Crystal & System & Functional & Remark & Zn 2p3/2 binding energy (referenced to the vacuum level of the adsorbate-free surface, calibrated to one measured line) [eV] \\
\hline
unfunctionalized (10-10) face of ZnO in the wurtzite structure & surface Zn atom (bonded to 3 O, and to F of the adsorbate; 1.0 Å below the adsorbate-free surface's top heavy atom; one of 3 alike) beside reacted MoF6 (split into F5MoO (with O from the slab, on Zn) and F (on Zn)), at a coverage of 0.75/nm² & PBEsol ΔSCF on r²SCAN+rVV10 geometries & its lab check passed, but had no case like this; its calibration, in a metal, may not carry over; other products may be lower & 1026.23 \\